We ran r2SCAN+rVV10 on the reaction HfCl4 → HfCl3* + Cl* at a full inhibitor layer of acetylacetone (enol) (bound by Hacac + OH* → C5H7O2* + H2O; 2.5 per nm²) on disordered RuO2 layer on Ru(0001), with 3.8 OH per nm² (a model of ruthenium's native oxide) (1.57 nm² cell) (remark: not checked against measurements; one patch of a glass that a learned potential made) and found that its transition-state energy relative to the separated reactants is -1.00 eV, its activation barrier from the adsorbed state is 0.91 eV, its shift of the transition-state energy by the inhibitor, inhibited less uninhibited surface, each at its best site is 1.20 eV and its E(adsorbed products) − E(separated reactants) is -1.77 eV.
When the vapor-phase conversion of NiCl2 into NiH2Cl2 via H2 oxidative addition is calculated with CCSD(T)//ωB97X-D3(BJ) (remark: the same calculation in ωB97M-V missed its lab check on transition metals' reaction enthalpies; a large T1 diagnostic; a species has a lower, rearranged form; a species is a high-lying quintet, not what would really form), the enthalpy of reaction at 298 K is 398.9 kJ/mol.